Calculated properties

DFT (PBE) run on SrRuO3 (monostrontium ruthenate) (Pnma, orthorhombic), (100) slab, 8.2 Å film finished: electron work function = 4.6 eV; vs experiment: SrRuO3 (Pnma): work function = 5.3 eV (approximate value)
DFT (PBEsol) run on Cu (copper), (111) slab, about 10 Å thick finished: electron work function = 4.9 eV
DFT (PBE) run on (010)-oriented Sn2Si2Ge3C surface (Cm, monoclinic), 5.8 Å film finished: electron work function = 4.4 eV
r2SCAN meta-GGA run on H2FeO2, Co substituting for Fe in a sheet, 1 in 7 (remark: doubtful: two programs disagree under PBEsol) finished: electron work function = 1.3 eV
RPBE+D3 run on (111)-oriented Cu3Au-type LiAu3 surface, 9.2 Å film finished: electron work function = 4.0 eV
DFT (PBEsol) run on (100)-oriented intermetallic RuCuAl4 surface (I422, tetragonal), 5.9 Å film finished: electron work function = 4.3 eV
DFT-LDA run on iron cobalt nickel boride FeCoNi2B2 (Fmm2, orthorhombic), (110) slab, 7.3 Å film finished: electron work function = 5.0 eV
r2SCAN meta-GGA run on B20 NiSi (P213), (001) surface, 6.7 Å film finished: electron work function = 4.7 eV; vs experiment: NiSi (Pnma): work function = 4.82 eV